compound; functional; remark; ledge-diffusion hop rate per path along the step bottom at 25 °C [s⁻¹]; ledge-diffusion hop rate per path along the step bottom at 100 °C [s⁻¹]; ledge-diffusion hop rate per path along the step bottom at 250 °C [s⁻¹]; ledge-diffusion hop rate per path along the step bottom at 400 °C [s⁻¹]
a single Cu adatom at a close-packed step, with Zn in every second site of its edge, of Cu(100); transition-state theory on PBEsol with r2SCAN+rVV10's prefactor; "the same calculation in r2SCAN+rVV10 missed its lab check on barriers; the added element's arrangement is assumed"; 490000; 1.2e+07; 4.5e+08; 3.4e+09
individual Co adatom at the Pt(111) B-step with triangular microfacets; transition-state theory on RPBE with PBEsol's prefactor; the same calculation in r2SCAN+rVV10 missed its lab check on barriers; 5.4e+08; 2.7e+09; 1.6e+10; 4.5e+10
a single Mo adatom at a B step (with a triangular microfacet) of Au(111); transition-state theory on PBEsol with r2SCAN+rVV10's prefactor; "the same calculation in r2SCAN+rVV10 missed its lab check on barriers; the adatom is metastable, as it's lower once it enters or rearranges the surface"; 3500; 200000; 2e+07; 2.7e+08
Pd adatom at a close-packed W(110) step; transition-state theory on r2SCAN+rVV10; "this method missed its lab check on barriers; the slab's magnetism may be an artefact"; 1.9e+06; 3e+07; 7.3e+08; 4.2e+09
a single Ru adatom at a close-packed step of Rh(100); transition-state theory on r2SCAN+rVV10 with PBEsol's prefactor; "this method missed its lab check on barriers; the program warned about an electronic state; functionals disagree on its spin; the slab's magnetism may be an artefact"; 0.28; 130; 150000; 7.3e+06
a single Ru adatom at a B step (with a triangular microfacet), with Mg in every third site of its edge, of Ru(0001); transition-state theory on RPBE with PBEsol's prefactor; "the same calculation in r2SCAN+rVV10 missed its lab check on barriers; the adatom is metastable, as it's lower once it enters or rearranges the surface; functionals disagree on its spin; the added element's arrangement is assumed"; 1.5e-07; 0.0010; 25; 6500
Ti adatom at a close-packed Mo(110) step; transition-state theory on r2SCAN+rVV10; "this method missed its lab check on barriers; the slab's magnetism may be an artefact"; 38000; 1.5e+06; 9.3e+07; 9.4e+08
single Ir adatom at an Si-substituted A-type step of Ir(111), with every second edge atom replaced by Si; transition-state theory on RPBE with r2SCAN+rVV10's prefactor; "the same calculation in r2SCAN+rVV10 missed its lab check on barriers; the added element's arrangement is assumed"; 3.5e-09; 5.7e-05; 3.6; 1600